## C2H4 adsorbed on Ir(111) precovered with 9.7 Zn per nm², 1.03 nm² cell
r²SCAN+rVV10//rev-vdW-DF2 results
remark: the same calculation in rev-vdW-DF2 missed its lab check on clean surfaces
adsorption energy (negative if bound): -1.22 eV
change in adsorption energy from the clean surface (positive if weaker): 0.38 eV

## second transition state (TS2) on the pathway in which HF$_{2}$⁻ attacks Si(NH$_{2}$)$_{3}$-N(CH$_{3}$)SiH$_{3}$ (a cluster representing SiCN) in water and breaks its Si–N bond, 3 further explicit waters, etchant at 1 mol/L, associative path; at this point: H transfer
B3LYP-D4/C-PCM results
Si-N distance (bond to the leaving group): 1.955 Å
magnitude of the imaginary frequency: 800 cm-1

## 4H-SiC in P63mc, interstitial O, 4H polytype, charge +1, spin 1/2, about Cs symmetry, nucleus: Si with 1 O at 1.76 Å and 3 C at 1.83 to 1.86 Å, 2.55 Å from the atom with the most spin, mean of 2 alike
r²SCAN on HSE06 geometries results
net spin on the atom (in its Voronoi cell): 0.007 electrons

## surface-hydroxylated m-HfO$_{2}$($\bar{1}$11) (2.3 OH_t and 2.3 OH_br per nm²), Cl atom (in ClF, which has no bond to the surface; bonded to F) of reacted ClF3 (split into ClF2 (on Hf) and F (on Hf)), adsorbate coverage of 0.76 per nm²
r²SCAN ΔSCF on r²SCAN+rVV10 geometries results
remark: not checked against measurements; other products may be lower; less sure, as electrons probably drifted into a level that the hole pulls down
core-level Cl 2p3/2 binding-energy shift (relative to Cl bonded to 3 F in gaseous ClF3): -7.12 eV
final-state (screening) part of the Cl 2p3/2 shift (relative to Cl bonded to 3 F in gaseous ClF3): -2.17 eV

## amorphous-phase Ga$_{2}$O$_{3}$, O atom (neighbours Ga at 1.90 Å (which has 4 O), Ga at 2.00 Å (4 O), Ga at 2.12 Å (4 O), Ga at 2.14 Å (5 O); 2.28 Å from the defect) at an O vacancy (charge 0; the missing O was bonded to 3 Ga; nearest metals Ga at 1.5 Å, Ga at 1.7 Å, Ga at 2.0 Å, Ga at 2.8 Å and Ga at 3.1 Å)
r2SCAN meta-GGA results
remark: such values missed their lab check; a learned potential made the glass
quadrupole coupling C_Q of ¹⁷O: -3.77 MHz
field-gradient asymmetry η: 0.21

## gaseous Ir(NH2), name: amidoiridium
PBE0-D3(BJ)//ωB97X-D3(BJ) results
remark: the singlet is spin-contaminated, so the true gap is probably about twice this
electronic energy of the singlet relative to the triplet: 0.26 eV

## gaseous CrO2F⁺, singlet, cation of: fluorodioxochromium
ωB97X-D3(BJ) results
harmonic wavenumber (mode 1 of 6 in ascending order): 229 cm-1
harmonic wavenumber (mode 2 of 6 in ascending order): 294 cm-1
harmonic wavenumber (mode 3 of 6 in ascending order): 462 cm-1
harmonic wavenumber (mode 4 of 6 in ascending order): 865 cm-1
harmonic wavenumber (mode 5 of 6 in ascending order): 1190 cm-1
harmonic wavenumber (mode 6 of 6 in ascending order): 1212 cm-1

## breaking of the Si-N bond in a cluster model of SiCN, Si(OH)$_{3}$-N(CH$_{3}$)$_{2}$, on reaction with F⁻ in the aqueous phase, with 3 extra explicit water molecules and 1 M etchant, via an associative route
DLPNO-CCSD(T)/CBS//B3LYP-D4 plus ωB97M-V/SMD solvation results
remark: this method missed its lab check; ωB97M-V's Si-N barriers are far below those from measured etch rates
Gibbs energy barrier at 25 °C (largest rise from the reactants or any minimum reached first): 51.6 kJ/mol
log10 of the Eyring rate per bond in s⁻¹ (25 °C, 1 mol/L of etchant): 3.8

## clean RuAl(110), surface Ru atom (bonded to 6 Al and 4 Ru, and to N and Si of the adsorbate; 0.2 Å above the adsorbate-free surface's top heavy atom; one of 2 alike) beside intact adsorbed SiH2(NMe2)2, adsorbate coverage of 1.00 per nm²
PBEsol ΔSCF on r²SCAN+rVV10 geometries results
remark: its lab check passed, but had no case like this; at best metastable, as a reacted form is lower
core-level Ru 3d5/2 binding-energy shift (relative to the substrate's own line): 0.32 eV

## the reaction CH2C(C)CH2* → CH2CCH2* + C* on Mo/N-terminated β-Mo2N(001)
r²SCAN+rVV10//rev-vdW-DF2 results
remark: the same calculation in rev-vdW-DF2 missed its lab check
activation barrier from the adsorbed reactant: 2.08 eV

## RhAl(110) substrate with the CsCl-type structure and a thin melt-quenched Si$_{3}$N$_{4}$ coating, film areal density 49×10¹⁴ cm⁻², averaged over 2 structural models, A = 100 Å²
PBEsol + Boltzmann transport results
remark: the same calculation in r2SCAN missed its lab check on pure metals; a learned potential made the layer; a wider cell would probably scatter more
diffuseness 1 - p of electron scattering (share of drift momentum lost, 0 if specular): 0.589
added resistivity times thickness per surface of a thick film (averaged over current directions): 16.31 μΩ cm nm
added resistivity times thickness per surface of a thick film (current along [001]): 20.64 μΩ cm nm
added resistivity times thickness per surface of a thick film (current along [1-10]): 11.96 μΩ cm nm

## WCl$_{2}$ + S⁻ channel of DEA to gaseous WSCl$_{2}$
CCSD(T)//ωB97X-D3(BJ) results
remark: not checked against measurements; a ground state's spin is unsure
thermochemical threshold energy at 0 K: 3.53 eV

## single Cu adatom on one layer of pseudomorphic Ru on Rh(111)
RPBE results
remark: not checked against measurements; the added element's arrangement is assumed
hopping diffusion barrier in the easiest direction: 0.099 eV

## gaseous Ru(iPrCp), name: (isopropylcyclopentadienyl)ruthenium
ωB97M-V//ωB97X-D3(BJ) results
change in the cation's energy on relaxing from the neutral's geometry: -0.11 eV

## bare TiN(100), reaction Mo(PhEt)2 → Mo(PhEt)* + PhEt* (Mo(PhEt)2 = bis(ethylbenzene)molybdenum) at a full inhibitor layer of butylphosphonic acid (bound by BuPO3H2 → PC4H10O3* + ½ H2; 5.6 per nm²), 1.78 nm² cell
optB88-vdW//r²SCAN+rVV10 results
remark: not checked against measurements; a surface atom is drawn up, over an unknown barrier; from a constrained structure, not a true saddle; its electronic state is in doubt; the inhibitors move aside, over an unknown barrier
transition-state energy (relative to the separated reactants): 10.28 eV
activation barrier (from the adsorbed state): 11.02 eV
shift of the transition-state energy by the inhibitor (inhibited less uninhibited surface, each at its best site): 10.45 eV

## amorphous Al$_{2}$O$_{3}$ with 7.2×10¹⁴ OH/cm², bis(dimethylamino)dimethylsilane adsorbed, supercell area of 1.11 nm²
transition-state theory on optB88-vdW//r²SCAN+rVV10 results
remark: not checked against measurements; one patch of a glass that a learned potential made; the slab has a lower form
Arrhenius activation energy of molecular desorption (250 °C): 1.42 eV
log10 of the rate constant of molecular desorption in s⁻¹ (150 °C): 4.1
log10 of the rate constant of molecular desorption in s⁻¹ (250 °C): 7.4
log10 of the rate constant of molecular desorption in s⁻¹ (350 °C): 9.6
log10 of the rate constant of molecular desorption in s⁻¹ (450 °C): 11.1

## bare Mo(110) surface, full inhibitor layer of diethyl sulfide (bound by Et2S → C2H5S* + C2H5*), in-plane cell area 1.54 nm², areal density of 2.6 molecules/nm²
r²SCAN+rVV10 results
diameter of the widest opening once the most weakly held molecule is removed: 3.8 Å
fraction of the surface covered by the molecules' van der Waals spheres: 0.88
diameter of the widest opening: 1.2 Å
mean height of the molecules' top atoms above the surface: 5.2 Å

## the gas-phase dissociative ionization e⁻ + GeOCl2 → GeCl2 + O⁺ + 2 e⁻
r²SCAN-D4//ωB97X-D3(BJ) results
remark: not checked against measurements
thermochemical threshold energy at 0 K: 17.13 eV

## Mg,O-codoped wurtzite GaN with 4.17% of the cation sites occupied by Mg and 4.17% of the anion sites by O, σ = 0, single SQS configuration, Ga$_{46}$Mg$_{2}$N$_{46}$O$_{2}$
r²SCAN+rVV10 results
remark: the same calculation in HSE06 missed its lab check
theoretical band gap (counting any defect levels): 2.29 eV

## the reaction CH2CH* → CH2* + CH* on Si-terminated CoSi2(111)
rev-vdW-DF2 results
remark: not checked against measurements
reaction energy (each species adsorbed separately): 0.95 eV

## monoclinic P21/c ZrO$_{2}$ co-doped with Ba (3.12%) and Ta (6.25%) on the cation sublattice, σ = 0, single SQS configuration, Zr$_{29}$Ta$_{2}$BaO$_{64}$
r2SCAN meta-GGA results
remark: not checked against measurements
shortest edge of the pseudocubic cell: 5.167 Å
middle edge of the pseudocubic cell: 5.242 Å
longest edge of the pseudocubic cell: 5.326 Å

## amorphous oxide of Ga and Zn in the atomic ratio 2:1, Ga atom (neighbours O at 1.82, 1.84, 1.86 and 1.90 Å; nearest metal Zn at 2.82 Å; 3.23 Å from the defect) at an O vacancy (charge +1; the missing O was bonded to 2 Ga and 1 Zn; nearest metals Zn at 1.6 Å, Ga at 1.7 Å, Ga at 2.7 Å, Ga at 3.2 Å and Ga at 3.5 Å)
r2SCAN meta-GGA results
remark: a learned potential made the glass; this form is never the stable one in HSE06
net s spin on the atom (in its PAW sphere): -0.002 electrons
net p spin on the atom (in its PAW sphere): -0.002 electrons
net d spin on the atom (in its PAW sphere): 0.000 electrons

## bare InP(110), Si atom (in C3H9Si; bonded to 3 C, and to P of the surface) of the adsorbed product of the step SiMe3(NMe2) → SiMe3* + NMe2*, coverage 0.68 per nm²
r²SCAN on r²SCAN+rVV10 geometries results
remark: the product may have lower forms
Bader charge of Si (ground state): 2.65 e
Bader charge of Si (with the core hole, counting its charge): 1.42 e
adsorbate's gain of Bader electrons with the core hole (which overstates the charge transfer): 0.89

## W(CO)6 adsorbed on bare bixbyite In2O3(111), coverage 0.56 per nm², intact
r²SCAN+rVV10 results
remark: the gap nearly closes, so it's sensitive to the cell and method; a bond of the surface opens
shortest bond from adsorbate O to surface In: 2.11 Å
shortest bond from adsorbate C to surface O: 1.33 Å
largest change in W-C bond length on adsorption: 0.176 Å
largest change in C-O bond length on adsorption: 0.130 Å